formula  symmetry  case  theory  result
hexagonal-diamond germanium  P6_3/mmc  biaxial ε∥ = -0.75%, (0001) plane  SevenNet-l3i5 (machine-learned potential)  lowest zone-centre optic mode frequency (negative when imaginary) 65.01 cm⁻¹
SnMoO4  Cmmm  +1% biaxial strain in the (001) plane  PBE  average volume per atom 12 Å³ per atom